Calculated properties

When holes in monoclinic InBiSeS2 (space group P21/m) is calculated with HSE06 + SOC, the Seebeck coefficient (1e+18 cm⁻³ doping, 600 K) is 748 uV/K, the Seebeck coefficient (1e+19 cm⁻³ doping, 600 K) is 550 uV/K, the Seebeck coefficient (1e+20 cm⁻³ doping, 600 K) is 352 uV/K and the Seebeck coefficient (1e+21 cm⁻³ doping, 600 K) is 156 uV/K.